Compound; System; Theory; Remark; Result
CH3CH2NH2 on the Co/Si-terminated (110) surface of CoSi2; -; rev-vdW-DF2; this method missed its lab check; "adsorption energy (negative if bound) -1.26 eV; formation energy (against CH4(g), NH3(g) and H2(g)) 0.32 eV"
CO2 on the fluorinated (111) surface of bixbyite In2O3 carrying 3.4 bridging F atoms per nm²; adsorbed as the whole molecule, 0.56 per square nanometre; r2SCAN+rVV10; "not checked against measurements; a bond of the surface opens"; adsorption energy (negative if bound) -0.54 eV
CH3OH on the (111) surface of rhodium precovered with 3.0 PF3 species per nm²; A = 1.01 nm²; RPBE//rev-vdW-DF2; the same calculation in rev-vdW-DF2 missed its lab check on clean surfaces; "adsorption energy (negative if bound) -0.02 eV; change in adsorption energy from the clean surface (positive if weaker) 0.00 eV"
O3* on cod-precovered Ru(0001) (1.3 cod/nm²); 1.59 nm² cell, cod: 1,5-cyclooctadiene; optB88-vdW//rev-vdW-DF2; "the same calculation in rev-vdW-DF2 missed its lab check on clean surfaces; includes a transfer of charge that depends on the cell, and is probably overstated; an adsorbed state may be short-lived; only a state on top of the layer, and a chemisorbed one may have been missed; it may split as it lands"; adsorption energy (negative if bound) -1.07 eV
Ir(C2H4)2(acac) adsorbed on Ir(111) precovered with 2.5 acac per nm²; 1.61 nm² cell, acac: acetylacetonate; optB88-vdW//rev-vdW-DF2; the same calculation in rev-vdW-DF2 missed its lab check on clean surfaces; adsorption energy (negative if bound) -1.17 eV
MoOF4 on Mo(110) with 23.2 preadsorbed B atoms per nm²; A = 1.12 nm²; RPBE//rev-vdW-DF2; the same calculation in rev-vdW-DF2 missed its lab check on clean surfaces; adsorption energy (negative if bound) 0.05 eV
adsorbed OH on a bare monoclinic WO3 (001) surface; adsorbed as the whole molecule, 0.92 per square nanometre; rev-vdW-DF2//r2SCAN+rVV10; not checked against measurements; adsorption energy (negative if bound) -1.11 eV
SiH2I2 on unpassivated hexagonal La2O3(0001); adsorbed as the whole molecule, 0.83 per square nanometre; RPBE-D3//r2SCAN+rVV10; "not checked against measurements; at best metastable, as a reacted form is lower in r2SCAN+rVV10"; adsorption energy (negative if bound) -1.01 eV
CH3 adsorbed on Al/Ni-terminated NiAl(110) precovered with 3.0 Me-amd per nm²; 1.64 nm² cell, Me-amd: N,N'-dimethylacetamidinate; optB88-vdW//rev-vdW-DF2; the same calculation in rev-vdW-DF2 missed its lab check on clean surfaces; adsorption energy (negative if bound) -1.51 eV
SiH3Cl adsorbed on Si-terminated tetragonal MoSi2(112) precovered with 8.1 Cl per nm²; 1.24 nm² cell; RPBE//rev-vdW-DF2; "the same calculation in rev-vdW-DF2 missed its lab check on clean surfaces; the surface itself rearranges; the layer has a lower arrangement that the search missed; may include a further rebuilding of the surface"; "adsorption energy (negative if bound) 0.28 eV; change in adsorption energy from the clean surface (positive if weaker) 0.14 eV"
ZrCl4 adsorbed on hydroxylated tetragonal SrTiO3(001), SrO-ended, with 3.3 OH that bridge two Sr and 3.3 lattice OH per nm²; coverage 0.83 per nm², intact; RPBE-D3//r2SCAN+rVV10; "not checked against measurements; the real surface's reconstruction is left out; the surface is metastable, as it has a lower form; a bond of the surface opens"; adsorption energy (negative if bound) -3.31 eV
CH4 adsorbed on GaN(0001), with H on three in four of the top Ga atoms; coverage 0.95 per nm², intact; HSE06-D3//r2SCAN+rVV10; "not checked against measurements; the slab has an unscreened polarization field"; adsorption energy (negative if bound) -0.38 eV
C6H6 adsorbed on Si-terminated Mo3Si(110) precovered with 17.7 Si per nm²; 1.35 nm² cell; RPBE//rev-vdW-DF2; "the same calculation in rev-vdW-DF2 missed its lab check on clean surfaces; the search may have missed a lower arrangement of the layer"; "adsorption energy (negative if bound) 0.32 eV; change in adsorption energy from the clean surface (positive if weaker) 0.07 eV"
Si2Cl6 on hydroxylated β-Ga2O3(010) with 5.8 nm⁻² terminal and 5.8 nm⁻² bridging OH; adsorbed as the whole molecule, 0.73 per square nanometre; ωB97M-V//r2SCAN+rVV10; "not checked against measurements; partly dissociated, with a bond stretched by over 18%; at best metastable, as a reacted form is lower in r2SCAN+rVV10; a bond of the surface opens"; adsorption energy (negative if bound) -1.28 eV
ZrCpCl3 adsorbed on Al-terminated D023-ZrAl3(110); -; optB88-vdW//rev-vdW-DF2; the same calculation in rev-vdW-DF2 missed its lab check; "adsorption energy (negative if bound) -1.66 eV; formation energy (against Zr(s), CH4(g), HCl(g) and H2(g)) -1.53 eV"
H2O2 on clean Cu2O(111); adsorbed as the whole molecule, 0.81 per square nanometre; r2SCAN+rVV10; at best metastable, as a reacted form is lower in r2SCAN+rVV10; adsorption energy (negative if bound) -1.21 eV